{"formula": "CuH + F⁻ channel of DEA to gaseous CuHF", "xc": "CCSD(T)//ωB97X-D3(BJ)", "remark": "not checked against measurements", "thermochemical reaction threshold ΔE(0 K) [eV]": -0.02}
{"formula": "F on O's site in amorphous In-Ga-Zn oxide (In:Ga:Zn = 1:2:1)", "case": "charge +1, as a fluoride ion, with F bonded to Zn at 2.11 Å, In at 2.22 Å, In at 2.30 Å", "xc": "r2SCAN", "remark": "a learned potential made the glass", "largest harmonic vibrational wavenumber with only the defect atoms free to move [cm-1]": 343, "Bader charge q_Bader of that F [e]": -0.81}
{"formula": "one extra Cu atom in 7% F fluorosilicate glass (SiOF)", "case": "net charge 0, mean of per-cell minimum-energy sites", "xc": "DD-PBE0 on r²SCAN geometries", "remark": "not checked against measurements; the glass is a bond-switching model", "E_sol vs. isolated Cu atom [eV]": 0.30}
{"formula": "polar o-Hf₀.₅Zr₀.₅O₂ with 12.5% of the cations replaced by Ga and 3.12% of the O sites left vacant as compensation", "case": "no applied stress, random alloy modelled by one Hf₁₄Zr₁₄Ga₄O₆₂ SQS, single-domain, axis convention: 1 the longest axis, 3 parallel to P on the fluorite-referenced branch", "xc": "LDA", "remark": "not checked against measurements", "piezoelectric stress constant e33 [C m⁻²]": -1.62, "piezoelectric stress constant e31 [C m⁻²]": -1.12, "piezoelectric stress constant e32 [C m⁻²]": -1.81, "piezoelectric stress constant e15 [C m⁻²]": -0.07, "piezoelectric stress constant e24 [C m⁻²]": 0.77}
{"formula": "gaseous AsH2Me", "case": "name: methylarsine", "xc": "ωB97M-V//ωB97X-D3(BJ)", "VIE [eV]": 9.60, "AIE [eV]": 8.96}
{"formula": "Na2HgPb", "sg": "Cmcm", "case": "r2SCAN structure, axes c < b < a", "xc": "PBEsol + Boltzmann transport with a constant mean free path", "remark": "not checked against measurements", "orbital MR (B ⊥ I, Bλ = 100 T nm, three-axis average) [%]": 5.8, "orbital MR (B ⊥ I, Bλ = 1000 T nm, three-axis average) [%]": 140, "orbital contribution to the longitudinal magnetoresistance at Bλ = 100 T nm, averaged over x, y and z [%]": 2.3, "orbital contribution to the longitudinal magnetoresistance at Bλ = 1000 T nm, averaged over x, y and z [%]": 31}
{"formula": "the gas-phase dissociation C2H5F → C2H5 + F", "case": "parent molecule: fluoroethane", "xc": "r²SCAN-D4//ωB97X-D3(BJ)", "remark": "not checked against measurements", "D_0 [eV]": 4.63}
{"formula": "the gas-phase reaction HfCpCl3 + SiH(OSiH3)3 → Hf(Si(OSiH3)3)Cl3 + CpH", "case": "second reactant: a molecular model of a hydride; surface modeled: silica", "xc": "ωB97X-D3(BJ)", "length of the newly formed H–C bond in the second product [angstrom]": 1.11, "MBO(H–C) for the new bond in the second product": 0.92}
{"formula": "SiH4 adsorbed on fluorinated monoclinic HfO2(001), with 7.6 bridging F per nm²", "case": "coverage 0.95 per nm², intact", "xc": "HSE06-D3//r²SCAN+rVV10", "remark": "not checked against measurements; one of several forms of this termination; the surface is metastable, as it has a lower form", "adsorption energy E_ads (negative = exothermic) [eV]": -0.49}
{"formula": "amorphous mixed oxide of indium, gallium and zinc in the atomic proportions 2:1:1", "case": "Zn atom (bonded to 4 O; 2.85 Å from the defect) at interstitial H (charge +1; as a hydroxyl; nearest metals Ga at 2.5 Å, Zn at 2.6 Å, In at 2.7 Å, Zn at 2.8 Å and In at 3.0 Å)", "xc": "r2SCAN", "remark": "such values missed their lab check; a learned potential made the glass; includes a lasting rearrangement of the glass", "⁶⁷Zn quadrupole coupling C_Q (eQV_zz/h) [MHz]": -36.9, "quadrupolar asymmetry": 0.23}
{"formula": "amorphous Al2O3 with 7.2 OH per nm²", "case": "reaction O-H* + MoOF4 → O-MoOF3* + HF at a full inhibitor layer of bis(dimethylamino)dimethylsilane (bound by SiMe2(NMe2)2 + H* → SiC4H12N* + C2H7N; 1.8 per nm²), less one molecule per cell,, 1.11 nm² cell, gas at 10 Pa", "xc": "transition-state theory on HSE06-D3(BJ)//r²SCAN+rVV10", "remark": "not checked against measurements; its electronic state is in doubt; one patch of a glass that a learned potential made; the slab has a lower form; with estimated vibrations", "log10 of the probability of reaction per gas-surface collision at 400 °C": 0.0}
{"formula": "HfO₂:(Gd,Ta) in the polar Pca2₁ phase, on 3.12% and 3.12% of cation sites respectively", "case": "zero stress, single Hf₃₀GdTaO₆₄ SQS cell, homogeneous polarization switching with polar and spacer layers interchanged", "xc": "LDA", "remark": "the same calculation in r2SCAN+rVV10 missed its lab check; another path to the same state is lower; real films switch at far lower fields", "theoretical intrinsic coercivity from the steepest slope of the polarization-reversal path, forward [MV/cm]": 20.1, "backward-switching intrinsic Ec, from the steepest gradient of the energy–polarization path [MV/cm]": 20.7}
{"formula": "amorphous InZnO_x (In/Zn = 1/3)", "case": "Zn atom (bonded to 3 O; to 5 O without the defect; 2.44 Å from the defect) at interstitial H (charge -1; as a hydroxyl; nearest metals Zn at 2.3 Å, Zn at 2.4 Å, Zn at 2.5 Å, Zn at 2.7 Å and Zn at 2.9 Å)", "xc": "HSE06 on r²SCAN geometries", "remark": "such values missed their lab check; a learned potential made the glass; it may ionize in a larger cell; metals trap two of the electrons, and in HSE06 such forms are almost never as stable as charge +1; includes a lasting rearrangement of the glass", "⁶⁷Zn quadrupole coupling C_Q (eQV_zz/h) [MHz]": 22.1}
{"formula": "transition state of the gas-phase reaction SiCl3(CH2CH2CH3) + cyclo[NHSiH2NHSiH2] → SiCl2(CH2CH2CH3)(cyclo[NSiH2NHSiH2]) + HCl", "case": "singlet path; second reactant: a molecular model of a silazane ring of two Si; surface modeled: silicon nitride", "xc": "ωB97X-D3(BJ)", "Si-Cl distance (breaking bond) [angstrom]": 2.81, "MBO(Si–Cl) for the breaking bond": 0.35, "H-N distance (breaking bond) [angstrom]": 1.08, "MBO(H–N) for the breaking bond": 0.69, "Si-N distance (forming bond) [angstrom]": 1.80, "Mayer bond order of the forming Si-N bond": 0.93}
{"formula": "single Ge adatom on bare Ge(100), with buckled dimers (p(2×2))", "xc": "r²SCAN+rVV10", "closest Ge separation at the energetically most favourable adsorption site [angstrom]": 2.48, "adsorption height at the most stable site, measured from the clean surface's topmost atom [angstrom]": 0.55, "atoms-in-molecules (AIM) charge at the lowest-energy site [e]": 0.19, "absolute value of the Hirshfeld-projected spin moment on the adatom, most stable site [μB]": 0.00}
{"formula": "the aqueous reaction H2O2 + Ti(OH)2(OOH)(NHTi(OH)3) → Ti(OH)2(OOH)2 + Ti(OH)3(NH2)", "case": "undissociated molecules at 1 mol/L in pure water, no explicit solvent", "xc": "ωB97M-V/C-PCM//B3LYP-D4", "remark": "checked against only a few measurements", "ΔG at 25 °C [kJ/mol]": -57.0}
{"formula": "β-Ga₂O₃", "sg": "C2/m, monoclinic", "case": "missing gallium atom, charge -2, spin 1/2, on the Ga site with 4 O at a mean 1.84 Å, about Cs symmetry, nucleus: Ga with 4 O at 1.83 to 1.87 Å, 4.29 Å from the atom with the most spin", "xc": "r²SCAN on HSE06 geometries", "remark": "the state is in doubt; the isotropic part lacks core polarization; in a test radical the isotropic part was over 25% off the all-electron value", "⁶⁹Ga isotropic hyperfine coupling [MHz]": -5.84, "anisotropic part (A∥ − a_iso)/2 of the ⁶⁹Ga hyperfine interaction [MHz]": 0.42}
{"formula": "SbFCl₂ → SbFCl + Cl (gas phase)", "xc": "B2GP-PLYP-D3(BJ)//ωB97X-D3(BJ)", "remark": "not checked against measurements", "D_0 [eV]": 3.44}
{"formula": "amorphous SiO2 with 4.1 OH per nm²", "case": "reaction [C6H4N3]* + Ru(EtCp)2 → EtCp* + [C6H4N3]Ru(EtCp) (Ru(EtCp)2 = bis(ethylcyclopentadienyl)ruthenium) at a full inhibitor layer of benzotriazole (bound by benzotriazole + OH* → C6H4N3* + H2O; 2.1 per nm²), 1.45 nm² cell", "xc": "rev-vdW-DF2//r²SCAN+rVV10", "remark": "not checked against measurements; one patch of a glass that a learned potential made; the slab has a lower form", "overall reaction energy, separated reactants to separated products [eV]": 2.69}
{"formula": "[Ru(C₃H₁₀N₂)(H₂O)₄]³⁺ dissolved in water", "case": "octahedral, doublet, ligand bound by 2 amine N; ligand, in any protonation state: 1,3-diaminopropane", "xc": "B3LYP-D4/C-PCM with no outer waters", "largest harmonic wavenumber [cm-1]": 3793}
{"formula": "SiO2 on Si0.75Ge0.25(001) strained to Si", "case": "O atom (bonded to 1 Si at 1.53 Å; 0.0 Å from the defect's centre; 5.4 Å into the amorphous SiO2 from the interface) at an O dangling bond (backed by one Si) (charge -1; 5.5 Å into the amorphous SiO2 from the interface) in a stack", "xc": "r²SCAN ΔSCF on HSE06 geometries", "remark": "atoms' shifts narrowly missed their lab check; one small model of the interface; the alloy is an ordered stand-in", "O 1s CLS vs. the same atom with the defect absent [eV]": -5.20}
{"formula": "gas-phase dissociative ionization e⁻ + BH2(OtBu) → BH2⁺ + OtBu + 2 e⁻", "xc": "B2GP-PLYP-D3(BJ)//ωB97X-D3(BJ)", "remark": "not checked against measurements", "thermochemical reaction threshold ΔE(0 K) [eV]": 14.20}
{"formula": "an isolated pair of neutral H and Kr atoms", "case": "lowest electronic state found, positive if the Kr end is positive", "xc": "scalar-relativistic r²SCAN", "net electric dipole at a pair distance of 0.05 Å [D]": 0.65, "net electric dipole at a pair distance of 0.07 Å [D]": 0.65, "net electric dipole at a pair distance of 0.1 Å [D]": 0.60, "net electric dipole at a pair distance of 0.125 Å [D]": 0.66, "net electric dipole at a pair distance of 0.15 Å [D]": 0.79, "net electric dipole at a pair distance of 0.2 Å [D]": 1.00}
{"formula": "a-SiCN:H (39 at.% H, Si₃₆N₂₂C₂₈H₅₄)", "case": "one HF molecule, at the bottleneck of one simulation cell, centered 1.91 Å from the nearest atom of the unperturbed glass, shortest guest–host contact H···H 1.88 Å", "xc": "r²SCAN on r²SCAN+rVV10 geometries", "remark": "not checked against measurements; the glass is a bond-switching model; for the intact gas, which may also react with the glass", "Ea for permeation (highest transition state on the easiest route through the glass vs. the free gas) [eV]": -0.04, "diffusion activation energy ED (maximum along the most favourable pathway through the glass, measured from the most stable site) [eV]": 0.62}